We ran r2SCAN+rVV10 on a surface Co atom (bonded to 7 Si, and to Zr of the adsorbate; 0.4 Å below the adsorbate-free surface's top heavy atom) beside intact adsorbed ZrCl4 on Si-terminated bare CoSi₂(111) surface (outermost trilayer Si-Co-Si) (coverage 0.91 per nm²) (remark: at best metastable, as a reacted form is lower) and found that its shortest bond length Co-Si is 2.24 Å, its longest bond length Co-Si is 2.45 Å and its bond length Co-Zr (to the adsorbate) is 2.63 Å.

When m-phase HfO₂ with P21/c symmetry (clamped to the polar phase's (011) plane at -2% biaxial strain, in its own lowest orientation) is calculated with r2SCAN+rVV10, the mean Bader charge of Hf is 2.73 e and the mean Bader charge of O is -1.37 e.

We ran scalar-relativistic r2SCAN on the isolated neutral H–Ag diatomic system (lowest electronic state found, positive if the Ag end is positive) and found that its dipole moment (0.25 Å apart) is 0.54 D, its dipole moment (0.3 Å apart) is 0.63 D, its dipole moment (0.35 Å apart) is 0.70 D, its dipole moment (0.4 Å apart) is 0.75 D, its dipole moment (0.45 Å apart) is 0.78 D and its dipole moment (0.5 Å apart) is 0.81 D.

When a C atom (bonded to H, 2 C and Hf, and to Ru of the surface; one of 5 alike) of intact adsorbed HfCp2Me2 on clean (0001) surface of ruthenium (coverage 0.99 per nm²) is calculated with r2SCAN on r2SCAN+rVV10 geometries (remark: at best metastable, as a reacted form is lower), the Bader charge of C (ground state) is -0.23 e, the Bader charge of C (with the core hole, counting its charge) is -1.23 e, the adsorbate's gain of Bader electrons with the core hole (which overstates the charge transfer) is 0.81 and the range of the initial-state C 1s shifts over the like atoms (highest less lowest) is 0.65 eV.

We ran r2SCAN+rVV10 on polar o-Hf₀.₅Zr₀.₅O₂ with 6.25% of the cations replaced by Ti ((001) film at +1% biaxial strain, one quasi-random Hf15Zr15Ti2O64 cell, single domain, axis 1 the long one and 3 along the polarization as counted from fluorite) (remark: not checked against measurements) and found that its piezoelectric constant d33,f of a clamped film (along its normal) is -6.14 pm/V.

We ran PBE0-D3(BJ) on r2SCAN+rVV10 geometries on the reaction Si-O + H2O → Si-OH + H-O of one molecule with one Si-O bond in porous carbon-doped oxide (SiCOH) with a methyl-to-silicon ratio of 2:3 (Si₂₇C₁₈O₄₅H₅₄ supercell) (at one 1.63 Å bond picked as typical, with the attacked Si bonded to 3 O and 1 C, and the leaving O to 2 Si at an angle of 133° to the bond) (remark: the same calculation in r2SCAN+rVV10 missed its lab check on reaction energies; the glass is a bond-switching model) and found that its reaction energy (from the free gas and the empty glass, negative if favourable) is 0.07 eV.

We ran RPBE ΔSCF on r2SCAN+rVV10 geometries on a C atom (bonded to O and Mo, and to 3 Mo of the surface; C-O 1.25 Å, C-Mo 2.26 Å, C-surface Mo 2.07 to 2.62 Å) of intact adsorbed Mo(CO)6 on clean (110) surface of molybdenum (coverage 0.89 per nm²) (remark: its lab check passed, but had no case like this; partly dissociated, with a bond stretched by over 18%) and found that its core-level C 1s binding energy (from the Fermi level, calibrated to one measured line) is 284.93 eV.

When Hf₀.₅Zr₀.₅O₂:Mg (Pca2₁, 9.38% cation-site substitution, 4.69% of O sites vacant for charge balance) (stress-free, one quasi-random Zr15Hf14Mg3O61 cell) is calculated with DFT-HSE06 (remark: not checked against measurements), the mean optical permittivity is 4.36.

We ran DFT-HSE06 on an Al atom (bonded to 5 O at 1.79 to 2.19 Å; 1.7 Å from the defect's centre; 2.0 Å into the amorphous Al2O3 from the interface) at an O vacancy (charge +2; 0.3 Å into the amorphous Al2O3 from the interface) in a stack of amorphous HfO₂/amorphous Al₂O₃ heterostructure (remark: one small model of the interface; includes a wider rearrangement of the stack; atoms move off their sites; the defect has rebonded away from its first site) and found that its intrinsic-atomic-orbital (IAO) charge of Al (ground state) is 1.33 e.

We ran r2SCAN with semicore states on an O atom (bonded to 1 In, 1 Ga and 1 Zn at 1.84 to 2.13 Å) in amorphous In-Ga-Zn-O (In:Ga:Zn = 1:3:2) (defect-free, quenched sample 1) (remark: such values missed their lab check; a learned potential made the glass) and found that its quadrupole coupling C_Q of ¹⁷O is 3.40 MHz.

We ran LC-ωPBE-D3(BJ)/SMD//B3LYP-D4 on the aqueous cleavage of the Si-O bond of Si(OH)3-OSiH3 (a cluster model of SiO2) by water (no further explicit waters, etchant at 1 mol/L, associative path) (remark: this method missed its lab check; the change with temperature is unreliable) and found that its log10 of the Eyring rate per bond in s⁻¹ (80 °C, in pure water) is -9.2 and its log10 of the Eyring rate per bond in s⁻¹ (160 °C, in pure water) is -6.1.

When non-polar orthorhombic (Pbcn) HfO2 with La on 3.12% of the cation sites, Sc on 3.12% of the cation sites and compensating vacancies on 1.56% of the O sites (stress-free, one quasi-random Hf30LaScO63 cell) is calculated with DFT-r2SCAN (remark: not checked against measurements), the energy relative to the polar Pca21 phase is 33.7 meV per formula unit.

When the reaction OH* + tBuCOOH → O2CtBu* + H2O (tBuCOOH = pivalic acid) on amorphous Al2O3 with 7.2 OH per nm² (1.11 nm² cell, gas at 10 Pa) is calculated with transition-state theory on optB88-vdW//r2SCAN+rVV10 (remark: r2SCAN+rVV10 missed its lab check on sticking probabilities; includes a surface proton's move; one patch of a glass that a learned potential made; the slab has a lower form; with estimated vibrations), the log10 of the rate constant of the reaction from the adsorbed state in s⁻¹ (250 °C) is 9.0.

When an In atom (bonded to 5 O; 3.66 Å from the defect) at an O vacancy holding one H (charge -1; as H on metal; the missing O was bonded to 3 In; nearest metals In at 1.9 Å, In at 2.0 Å, In at 2.4 Å, In at 2.7 Å and Zn at 4.0 Å) in amorphous In-Zn oxide (In:Zn = 5:1) is calculated with DFT-r2SCAN (remark: such values missed their lab check, which had only other elements; a learned potential made the glass; the structure isn't a minimum in HSE06; it may ionize in a larger cell; metals trap two of the electrons, and in HSE06 such forms are almost never as stable as charge +1), the quadrupole coupling C_Q of ¹¹⁵In is -219 MHz and the field-gradient asymmetry η is 0.14.

When an O atom (bonded to 1 In, 1 Ga and 1 Zn at 1.81 to 2.18 Å) in amorphous In-Ga-Zn oxide (In:Ga:Zn = 4:2:3) (defect-free, quenched sample 2) is calculated with DFT-r2SCAN (remark: such values missed their lab check; a learned potential made the glass), the quadrupole coupling C_Q of ¹⁷O is 4.00 MHz and the field-gradient asymmetry η is 0.46.

When oxygen-doped wurtzite Al₀.₇₅Sc₀.₂₅N (6.25% of the anion sites) with 2.08% compensating cation vacancies (stress-free, one quasi-random Al35Sc12N45O3 cell) is calculated with DFT (LDA) (remark: the same calculation in r2SCAN+rVV10 missed its lab check), the electromechanical coupling kt² is 16.9 %.

We ran DFT-r2SCAN on a silicon-on-nitrogen antisite (SiN) in beta-Si₃N₄ (on the N site with 3 Si neighbours at a mean 1.73 Å, net spin 0 μB at charge +1 and 1 μB at charge 0) (remark: one charge is never the lowest (negative U); such energies were too low in their lab check) and found that its vertical emission energy if radiative (electron capture at charge +1) is 0.69 eV, its vertical photoionization energy (electron release from charge 0) is 3.30 eV, its vertical emission energy if radiative (hole capture at charge 0) is 1.69 eV and its vertical photoionization energy (hole release from charge +1) is 4.30 eV.

We ran PBEsol on r2SCAN geometries on an Be atom dissolved interstitially in amorphous Al₂O₃ (mean over cells' lowest sites) (remark: not checked against measurements; a learned potential made the glass; charge or spin leaves the guest in some cells; a charge between them is left out, as it didn't stay on the guest) and found that its transition level above valence band (+2/0) is 3.07 eV.

When the gas-phase reaction GaH2(iPr) → GaH + C3H8 is calculated with ωB97M(2)//PBE0-D3(BJ) (remark: not checked against measurements), the reaction enthalpy at 298 K is 37.1 kJ/mol.

We ran vdW-DF2 on BH₃ on an otherwise clean Ir(111) surface (coverage 0.98 per nm², intact) (remark: at best metastable, as a reacted form is lower in r2SCAN+rVV10) and found that its shortest bond from adsorbate B to surface Ir is 2.21 Å.

When a Zn atom (bonded to 4 O; 3.79 Å from the defect) at an O vacancy holding one H (charge -1; as H on metal; the missing O was bonded to 1 In, 1 Ga and 1 Zn; nearest metals Ga at 1.4 Å, In at 1.7 Å, Zn at 2.2 Å, Zn at 3.3 Å and In at 3.5 Å) in amorphous form of InGaZnO₄ is calculated with DFT-r2SCAN (remark: such values missed their lab check; a learned potential made the glass; metals trap two of the electrons, and in HSE06 such forms are almost never as stable as charge +1), the quadrupole coupling C_Q of ⁶⁷Zn is 17.5 MHz and the field-gradient asymmetry η is 0.44.

When the reaction Rh(Me-amd)(CO)2* → Rh(CH3NC(CH2)NCH3)(CO)2* + H* on Si-terminated MnP-type RhSi(011) (axes b < a < c) (Me-amd: N,N'-dimethylacetamidinate) is calculated with r2SCAN+rVV10//rev-vdW-DF2 (remark: the same calculation in rev-vdW-DF2 missed its lab check), the activation barrier from the adsorbed reactant is 1.15 eV and the energy of the transition state relative to the gas-phase reactant is -2.86 eV.

We ran rev-vdW-DF2 on Al in place of one Ir atom 0.3 Å below the Al/Ir-terminated IrAl(110) surface and found that its height of Al above the clean surface's top atoms is 0.05 Å, its displacement of Al from the lattice site is 0.30 Å, its distance from Al to the nearest Ir is 2.56 Å, its distance from Al to the nearest Al is 2.83 Å, its Bader charge of Al is 1.36 e and its largest displacement of a host atom is 0.46 Å.

We ran r2SCAN on HSE06 geometries on a pair made of a substitutional carbon atom and a substitutional zinc atom (CSi–ZnSi) in Si (charge 0, spin 1, about C3v symmetry, nucleus: Si with 4 Si at 2.36 Å, 5.95 Å from the atom with the most spin, mean of 6 alike) (remark: the isotropic part lacks core polarization) and found that its isotropic ²⁹Si hyperfine coupling a is -3.11 MHz and its axial ²⁹Si hyperfine coupling b (A∥ = a + 2b) is -1.17 MHz.